Computed values

PET-MAD-S 1.6 (machine-learned potential) gives trigonal Sc₆AsN₅ (P31m, no. 157) (under biaxial strain of +0.5% in the (0001) plane) an energy relative to the unstrained cell of 0.237 meV/atom and a mean in-plane stress, positive in tension of 0.492 GPa.

r2SCAN+rVV10 predicts that rhombohedral Ge₄Sb₂S₇ (R3̄m, no. 166) (-3% [11̄00] uniaxial strain) has an energy relative to the unstrained cell of 6.074 meV/atom and a uniaxial stress, positive in tension of -2.971 GPa.

PET-MAD-S 1.6 (machine-learned potential) gives InAl5N6 (P3m1) (-3% biaxial strain in the (0001) plane) an energy relative to the unstrained cell of 26.30 meV/atom and a mean in-plane stress, positive in tension of -13.28 GPa.

r²SCAN gives monoclinic Cs₂Hg₂Te₃ (C2/m, no. 12) (+4.5% [100]/[010] shear strain) an energy relative to the unstrained cell of 2.699 meV/atom and a shear stress of 0.438 GPa.

PET-MAD-S 1.6 (machine-learned potential) predicts that orthorhombic Cs₂PbTe₂ (Ibam, no. 72) (biaxially strained by +2.4% in the (001) plane, cell otherwise fixed) has an energy relative to the unstrained cell of 5.660 meV/atom and a mean in-plane stress, positive in tension of 0.676 GPa.

PBEsol predicts that La5AgS8 (I-4) (+1.6% biaxial strain in the (100) plane) has an energy relative to the unstrained cell of 3.793 meV/atom and a mean in-plane stress, positive in tension of 1.842 GPa.

LDA predicts that hexagonal sodium carbonate (under biaxial strain of -1.5% in the (0001) plane) has an energy relative to the unstrained cell of 2.535 meV/atom and a mean in-plane stress, positive in tension of -2.401 GPa.

MACE-MPA-0+D3(BJ) (machine-learned potential) gives In5Ga2PSb6 (R3m) (-1% biaxial strain in the (0001) plane) an energy relative to the unstrained cell of 1.826 meV/atom and a mean in-plane stress, positive in tension of -0.933 GPa.